Computed values

We ran vdW-DF-cx on a neutral H interstitial in SnSi2Ge3 [P3m1] (48-atom cell, from the pure elements) (remark: doubtful: it includes the strain energy of another functional's geometry) and found that its formation energy is 0.85 eV.

We ran PBE on a neutral O vacancy in PbSb2O6 [P-31m] (27-atom cell, from the pure elements) and found that its formation energy is 3.24 eV.

When the neutral Si_Fe defect in Co₂FeSi [Fm3̄m] (32-atom supercell, elemental reference states) is calculated with PBE, the formation energy is -0.32 eV.

When the neutral V_Ru defect in RuPdSi₄ [R3̄m] (24-atom supercell, elemental reference states) is calculated with SCAN (remark: doubtful: it includes the strain energy of another functional's geometry), the formation energy is 2.13 eV.